crystal; symmetry; theory; result
(0 0 1)-oriented Ruddlesden-Popper Sr2CoO4 surface; -; r²SCAN; r²SCAN adsorption energy E_ads of molecularly adsorbed H2 -0.09 eV
(1 0 1)-oriented AgCuGaAlS4 surface; I-4, no. 82; r2SCAN+rVV10; surface energy γ 0.63 J/m^2
Mg7Co2O9; Cmmm, no. 65; HSE; magnetic moment per atom 0.00 Bohr magnetons per atom
BaYThSnNS; P4/nmm, no. 129; r2SCAN+rVV10; V/N 27.1 A^3/atom